[DFT-PBEsol] Cu3K2RbCl6 [C2/m]: shear modulus (Hill average) = 1.37 GPa, Young's modulus (Hill average) = 3.94 GPa, highest zone-centre vibration of the computed cell = 426.3 cm⁻¹, energy of mixing from KCuCl2 and RbCuCl2 in the R-3m structure = 0.414 meV/atom, Poisson's ratio (Hill average) = 0.438, longitudinal speed of sound in a polycrystal = 2.410 km/s
[MACE-MPA-0 (machine-learned potential)] Sn5SSe2Te2 [I4mm]: lowest optical phonon at the zone centre (negative if imaginary) = -88.25 cm⁻¹
[rev-vdW-DF2] GaIn3P3As [Amm2], (001) plane strained biaxially by +2%: calculated band gap = 0.15 eV
[DFT-PBEsol] CuY2Te [R3m], fixed Y2PdTe cell: calculated band gap = 0.00 eV
[DFT-r2SCAN] PbHfO4 [Cmmm]: volume = 13.2 Å³ per atom
[DFT-r2SCAN] Sb4SeTe5 [C2/m]: mean distance from the Sb site to its 6 nearest neighbours = 3.078 Å
[SevenNet-l3i5 (machine-learned potential)] HgPdTl2I6 [C2/m]: formation energy = -0.53 eV per atom
[DFT-HSE06] AgNb5 [Cmmm], [100] axis strained uniaxially by +1.5%: density of states within about 0.2 eV of the Fermi level = 0.688 states/eV per atom, energy relative to the unstrained cell = 1.858 meV/atom, uniaxial stress, positive in tension = 2.494 GPa